Calculated properties

Task: estimate the HSE06@PBE result for AlBN2 (space group P3m1, #156).
Answer: theoretical smallest valence-to-conduction band gap at the same k-point 6.532 eV